DFT results

surface reaction HCOOH_ads → CHOH_ads + O_ads on Ru(0001) with 2.0 × 10¹⁴ cm⁻² of preadsorbed CH2CHCHCH2, 1.02 nm² cell | RPBE//rev-vdW-DF2 (remark: not checked against measurements; an adsorbed state may be short-lived) | ΔrE for separately adsorbed species: 0.03 eV
reaction Hf(NH2)(Cp)* → HfCp(NH)* + H* on Hf/N-terminated HfN(100) | r2SCAN+rVV10//rev-vdW-DF2 (remark: this method puts whole depositions too far uphill) | ΔrE for separately adsorbed species: -0.42 eV
Al(N(CH3)2)2(Cp)* → Al(N(CH3)2)(Cp)* + N(CH3)2* on the Al/Ru-terminated RuAl(110) surface | r2SCAN+rVV10//rev-vdW-DF2 (remark: this method puts whole depositions too far uphill; an adsorbate's ring lies on the surface, and has nearly left its metal; the slab's lower magnetic state isn't used) | ΔrE for separately adsorbed species: 0.62 eV
bare Ge(111), with adatoms and rest atoms (2×2), etch step F2(g) → 2 F (each on 1 Ge) (F2 breaking its F-F bond), 1.66 nm² cell | HSE06-D3(BJ)//r2SCAN+rVV10 (remark: not checked against measurements) | ΔE (separated reactants → product): -7.14 eV
the reaction CHOH* → COH* + H* on Ir(100) | r2SCAN+rVV10//rev-vdW-DF2 (remark: not checked against measurements) | ΔrE for separately adsorbed species: -0.71 eV
AlBr3(ads) → AlBr2(ads) + Br(ads) on Al-terminated D023-ZrAl3(110) | rev-vdW-DF2 (remark: this method puts whole depositions too far uphill) | ΔrE for separately adsorbed species: -0.12 eV
surface reaction CHOH_ads → CH_ads + OH_ads over Rh(100) | r2SCAN+rVV10//rev-vdW-DF2 (remark: not checked against measurements) | ΔrE for separately adsorbed species: -1.12 eV
Ta(110) at a terrace loading of 3.3 F/nm², etch step *TaOF + *F → TaOF2(g) (the Ta is an adatom, and takes F from the terrace), 1.23 nm² cell | RPBE//r2SCAN+rVV10 (remark: not checked against measurements; its electronic state is in doubt) | ΔE_rxn before desorption of the products: 0.96 eV
H12Si108 model of a-Si:H with 10% H, reaction Si-H + HBr → Si-Br + H2 of one molecule with one Si-H bond, lowest found in a search over such bonds | PBE0-D3(BJ) on r2SCAN+rVV10 geometries (remark: the same calculation in r2SCAN+rVV10 missed its lab check on reaction energies; a learned potential made the glass; some cells of the glass have a lower form) | ΔEr (free gas + empty glass → reacted glass + free gaseous byproduct, < 0 if favorable): -1.07 eV
the reaction H2* → 2 H* on Si-terminated tetragonal WSi2(112) precovered with 4.8 CH per nm², 1.24 nm² cell | rev-vdW-DF2 (remark: not checked against measurements; the surface itself rearranges) | ΔrE for separately adsorbed species: -1.34 eV
the reaction TiBr* → Ti* + Br* on Al-terminated Al3Ti(110) precovered with 5.7 Al(CH3) per nm², 1.4 nm² cell | r2SCAN+rVV10//rev-vdW-DF2 (remark: this method puts whole depositions too far uphill; the layer rearranges into a lower form than its reference; an adsorbed state may be short-lived; the layer has a lower arrangement that the search missed; the search may have missed a lower arrangement of the layer) | ΔrE for separately adsorbed species: 0.48 eV
bare (10-10)-oriented AlN substrate, etch step *AlBr + HBr(g) → *AlBr-Br + H (on 1 N), where Br is shared with Al (HBr splitting its H-Br bond; once the site has reacted with 1 HBr), 0.93 nm² cell | RPBE//r2SCAN+rVV10 (remark: not checked against measurements; other bonds change too; the product isn't quite the equation's) | ΔE (separated reactants → product): -2.42 eV
surface reaction NH3_ads + F_ads → NH2_ads + HF_ads on Al-terminated Ni2Al3(10-11) | r2SCAN+rVV10//rev-vdW-DF2 (remark: not checked against measurements) | ΔrE for separately adsorbed species: 1.27 eV
otherwise bare InAs(110), reaction Ga(C2H5)2* → GaC2H5* + H* + C2H4(g) (β-hydride elimination; the group's β H atom goes to a surface In atom that is bonded to its site) at two bonded surface atoms (In-H and As-Ga(C2H5)2), 1.57 nm² cell | ωB97M-V//r2SCAN+rVV10 (remark: not checked against measurements) | reaction energy ΔEr to the isolated products: 1.59 eV | energy of reaction to the adsorbed products (desorption not included): 0.99 eV | desorption energy of the volatile product: 0.59 eV
the reaction Si3H8* → SiH3SiHSiH3* + H* on Ni/Si-terminated NiSi(111) precovered with 6.9 Cl per nm², 1.16 nm² cell | rev-vdW-DF2 (remark: not checked against measurements; an adsorbed state may be short-lived; the layer rearranges into a higher form than its reference, and a lower one may exist) | ΔrE for separately adsorbed species: -0.04 eV
Ni(CH3N(CH2)CH2CH2N(CH3)CH3)* → Ni* + CH3N(CH2)CH2CH2N(CH3)CH3* on the Al-terminated NiAl(100) surface | optB88-vdW//rev-vdW-DF2 (remark: this method puts whole depositions too far uphill) | ΔrE for separately adsorbed species: 0.30 eV
Langmuir–Hinshelwood step CH3OH* + Br* → CH3O* + HBr* on the (321) surface of Mo precovered with 6.3 Br per nm², 1.11 nm² cell | RPBE//rev-vdW-DF2 (remark: not checked against measurements) | ΔrE for separately adsorbed species: 0.33 eV
amorphous GeSe, reaction Ge-Ge + H2 → Ge-H + H-Ge of one molecule with one Ge-Ge bond, mean over 3 typical bonds | r2SCAN+rVV10 (remark: this method missed its lab check on reaction energies; a learned potential made the glass; many such bonds gave no path; at some sites it includes a lasting rearrangement of the glass) | ΔE_rxn (vs. free molecule + empty glass, negative = favourable): 0.63 eV
β-Si3N4(0001) with 6.0 NH2 and 6.0 NH per nm², reaction N-TaCl4* + N2H4 → N-TaCl3(NHNH2)* + HCl (co-reactant's ligand exchange; following N-H* + TaCl5 → N-TaCl4* + HCl; the grafted Ta is bonded to one N of the surface; one surface proton has also moved), 1.50 nm² cell | HSE06-D3(BJ)//r2SCAN+rVV10 with a ωB97M-V cluster correction (remark: not checked against measurements; other bonds change too) | E(separated products) − E(separated reactants): 1.28 eV | ΔE_rxn from separated reactants to products still adsorbed on the surface: 0.39 eV | energy of desorption of the volatile reaction product: 0.88 eV
reaction Si(CH3)(N(C(CH3)(NCH(CH3)2))(CH(CH3)2))* → SiN(C(CH3)(NCH(CH3)2))(CH(CH3)2)* + CH3* on Co(0001) | r2SCAN+rVV10//rev-vdW-DF2 (remark: not checked against measurements; its magnetic state may differ from rev-vdW-DF2's) | ΔrE for separately adsorbed species: 0.07 eV
reaction H2* → 2 H* on Si-terminated IrSi(011) (axes b < a < c) precovered with 7.6 Si per nm², 1.57 nm² cell | RPBE//rev-vdW-DF2 (remark: not checked against measurements) | ΔrE for separately adsorbed species: -0.90 eV
non-crystalline Zn2SiO4, reaction Si-O + CH3OH → Si-OCH3 + H-O of one molecule with one Si-O bond, mean over 3 typical bonds | r2SCAN on r2SCAN+rVV10 geometries (remark: the same calculation in r2SCAN+rVV10 missed its lab check on reaction energies; a learned potential made the glass; the search is unsure in glasses with a metal; at some sites the attacked bond doesn't fully break; at some sites it includes a lasting rearrangement of the glass) | ΔE_rxn (vs. free molecule + empty glass, negative = favourable): 2.40 eV
reaction Al(hfac)Cl* → Al(hfac)* + Cl* on Al/Cu-terminated θ-CuAl2(101), hfac: hexafluoroacetylacetonate | r2SCAN+rVV10//rev-vdW-DF2 (remark: this method puts whole depositions too far uphill) | ΔrE for separately adsorbed species: 0.26 eV
adsorbed AlH(CH3)2 splitting into adsorbed AlH(CH3) and adsorbed CH3 on the Al-terminated (110) facet of Al3Ta, precovered with 3.6 N(CH3)2 nm⁻², 1.4 nm² cell | optB88-vdW//rev-vdW-DF2 (remark: this method puts whole depositions too far uphill; an adsorbed state may be short-lived) | ΔrE for separately adsorbed species: -0.63 eV
SnF4(001), ligand transfer F* + Sn(acac)2 → acac* + SnF(acac), which hands acac to a top Sn atom (originally bonded to 6 F), 1.65 nm² cell | rev-vdW-DF2//r2SCAN+rVV10 (remark: not checked against measurements) | E_rxn, isolated reactants to isolated products: -0.81 eV | reaction energy to the adsorbed products, referenced to the separated reactants, excluding desorption: -1.55 eV | energy to desorb the gaseous product: 0.74 eV
the reaction H2* + Cl* → HCl* + H* on Si-terminated PtSi(011) (axes b < a < c) precovered with 6.3 Cl per nm², 1.58 nm² cell | optB88-vdW//rev-vdW-DF2 (remark: not checked against measurements; the layer rearranges into a higher form than its reference, and a lower one may exist; the surface itself rearranges) | ΔrE for separately adsorbed species: 0.14 eV
bare (111) facet of bixbyite-structured Y2O3, etch step (*Br)2(*O)2(*OH)3YBr → the surface without it + YBr3(g) (YBr3 leaving; once the site has reacted with 3 HBr), 1.94 nm² cell | r2SCAN+rVV10 (remark: not checked against measurements) | overall reaction energy to the desorbed products: 5.87 eV
Re(0001) at a terrace loading of 1.0 Cl/nm², etch step *ReO3 + *Cl → ReO3Cl(g) (the Re is an adatom, and takes Cl from the terrace), 1.05 nm² cell | rev-vdW-DF2//r2SCAN+rVV10 (remark: not checked against measurements) | overall reaction energy to the desorbed products: 3.87 eV | reaction energy to the most stable adsorbed product state found: 0.98 eV | desorption energy of the gaseous product relative to its most stable adsorbed state found: 2.89 eV
unpassivated Al(111) surface, reaction NH2* → NH* + H* (ligand's decomposition on a metal; following NH3 → NH2* + H), 1.10 nm² cell | r2SCAN+rVV10 (remark: not checked against measurements) | reaction energy ΔE: -0.32 eV
non-crystalline WO3, reaction W-O + NH3 → W-NH2 + H-O of one molecule with one W-O bond, mean over 3 typical bonds | rev-vdW-DF2 on r2SCAN+rVV10 geometries (remark: the same calculation in r2SCAN+rVV10 missed its lab check on reaction energies; a learned potential made the glass; its cells are open ones, with large voids; the search is unsure in glasses with a metal; at some sites the attacked bond doesn't fully break) | ΔE_rxn (vs. free molecule + empty glass, negative = favourable): -0.04 eV
scission of surface-bound SiFN(CH3)2 into surface-bound N(CH3)2 and SiF on the Si/Ti termination of Ti5Si3(0001) | rev-vdW-DF2 (remark: not checked against measurements; the program warned about an electronic state) | ΔrE for separately adsorbed species: 0.22 eV
non-crystalline Hf2Si2O5N2, reaction Hf-O + H2 → Hf-H + H-O of one molecule with one Hf-O bond, at one 2.33 Å bond picked as typical, with the attacked Hf bonded to 5 O and 2 N, and the leaving O to 1 Si and 2 Hf at angles of 87° and 108° to the bond | r2SCAN on r2SCAN+rVV10 geometries (remark: the same calculation in r2SCAN+rVV10 missed its lab check on reaction energies; a learned potential made the glass; other bonds change too; the search is unsure in glasses with a metal; the attacked bond doesn't fully break) | ΔE_rxn (vs. free molecule + empty glass, negative = favourable): 1.26 eV